Computed values

At the GGA-PBEsol level, Be2Mg2Se3Te (R3m) (+1% [1-100] uniaxial strain) shows an elastic strain energy of 0.448 meV atom⁻¹ and a uniaxial normal stress (compression negative) of 0.628 GPa. At the HISS+SOC level, Pb3S2Se (C2/c) (-2.4% biaxial strain in the (001) plane) shows an elastic strain energy of 5.964 meV atom⁻¹ and an average in-plane normal stress (+ tensile, − compressive) of -0.909 GPa. According to r²SCAN, MoP2 (C2/m) has a V/N of 14.6 Å3/atom. At the r²SCAN level, In2Ga2Sb3As (P3m1) ((0001) in-plane biaxial strain of +1.5%) shows a cell parameter a of 4.463 Å, a unit-cell edge length c of 14.47 Å, a crystal density of 5.384 g/cm3, an average nearest-neighbour interatomic distance of 2.683 Å, a distance from antimony to the closest atom in its first coordination shell of 2.660 Å and a largest Sb–ligand distance in the first coordination shell of 2.840 Å. At the GGA-PBEsol level, K2TiTeO6 (Fm-3m) shows a bulk modulus B of 166 GPa. At the LDA level, RbNaAu4P2 (I-4) shows a V/N of 28.2 Å3/atom. According to HSE, RbLi2ScAs2 (P-3m1) has a V/N of 22.4 Å3/atom. According to GFN1-xTB (tight binding), GaAl3P3Sb (Cm) (-2% [010] uniaxial strain) (remark: without LO-TO splitting) has a highest Γ-point phonon frequency of 407 cm^-1. According to GGA-PBEsol, HfNiBi (F-43m) (+1.5% biaxial strain in the (110) plane) has a density of states N(E) averaged over approximately EF ± 0.2 eV of 0.596 states/eV per atom, a mean magnitude of the group velocity on the Fermi surface of 4.722 10⁵ m/s, an elastic strain energy of 4.365 meV atom⁻¹ and an average in-plane normal stress (+ tensile, − compressive) of 2.278 GPa. At the GGA-PBEsol level, SiO2 (C222_1) (at 4 GPa) shows an isotropic shear modulus μ (Hill approximation) of 21.67 GPa, a modulus of elasticity (Hill average) of 54.46 GPa, a ν (Hill average) of 0.257, an isotropic aggregate VP of 5.090 km s⁻¹ and a transverse wave speed cT in a polycrystalline solid of 2.913 km s⁻¹. Measurements on SiO2 (amorphous) at ambient pressure find a Poisson's ratio of 0.17 (glass), a longitudinal speed of sound of 5.95 km/s and a transverse speed of sound of 3.76 km/s. Measurements on SiO2 (amorphous, fused quartz) at ambient pressure find a Young's modulus of 70 GPa. Measurements on SiO2 (amorphous, vitreous) at ambient pressure find a shear modulus of 31 GPa (298 K). According to GGA-PBEsol, MgZn3Zr4Rh4 (I4mm) (-1.6% [001] uniaxial strain) has a V/N of 16.2 Å3/atom. According to vdW-DF-C09, tetragonal GeO2 has a theoretical energy band gap of 0.95 eV. In the lab, it shows a band gap of 4.68 eV (rutile).